Computed values

1. hexagonal Co7Ag (space group P-6m2, No. 187): MACE-MPA-0 (machine-learned potential) V/N 11.8 Å³/atom
2. orthorhombic MgHg3S2Se2 (space group Fmm2, No. 42): DFT (r2SCAN) V/N 26.9 Å³/atom
3. tetragonal Zr2Ta5 (space group I4/mmm, No. 139): DFT (r2SCAN) V/N 19.5 Å³/atom
4. rhombohedral In2Al5P6As (space group R3m, No. 160): LAK strong-absorption onset (α = 10 μm⁻¹) 3.446 eV, reflectivity at 589 nm 24.45 %, 589 nm refractive index 2.957, extinction coefficient κ (λ = 589 nm) 0.000, 193 nm refractive index 1.820, extinction coefficient κ (λ = 193 nm) 2.796
5. monoclinic K2TaNbO6 (space group Cm, No. 8), -1% strain applied along the [001] axis: DFT (r2SCAN) (remark: doubtful: two programs disagree under PBEsol) hole effective mass (harmonic mean over directions) 1.548 m_e
6. triclinic AlAsSSe3 (space group P1, No. 1): hybrid DFT (HSE06) calculated bandgap 1.97 eV
7. In8P3Sb5 (space group P3m1): PET-OMAD-S (machine-learned potential) V/N 30.9 Å³/atom
8. C6H8N8Se8 (space group C2/m), at 3 GPa: HISS calculated bandgap 0.00 eV
9. monoclinic C8H10P2 (space group P21/c, No. 14), 2 GPa: HSE06+D3(BJ) calculated bandgap 4.16 eV
10. trigonal SnZr2Te3Se3 (space group P3m1, No. 156): HSEsol calculated bandgap 0.00 eV
11. Ti6AgIn (space group Pm-3), at 1.5 GPa: AM05 (remark: doubtful: the average over energy may be far from the value at the Fermi level itself, and can even change the other way) density of states N(E) averaged over approximately EF ± 0.2 eV 1.029 states/eV per atom
12. trigonal MgLaNi2Ga2 (space group P-3m1, No. 164): hybrid DFT (HSE06) density of states N(E) averaged over approximately EF ± 0.2 eV 0.430 states/eV per atom
13. hexagonal ZnZrPd2 (space group P63/mmc, No. 194), with the lattice vectors of MgZrPd2: WC density of states N(E) averaged over approximately EF ± 0.2 eV 0.592 states/eV per atom
14. NbVSe4 (space group Pm), on the lattice of NbMoSe4: DFT (r2SCAN) magnetization M 0.33 Bohr magnetons per atom
15. orthorhombic MgInCl5 (space group Immm, No. 71): MS2 (remark: doubtful) hole effective mass (harmonic mean over directions) 2.022 m_e
16. HfZrTaSe6 (space group R3): r2SCAN+D3(BJ) a-axis length 6.341 Å, c 18.61 Å, calculated density 7.106 g/cm^3, nearest-neighbor distance averaged over all atoms 2.619 Å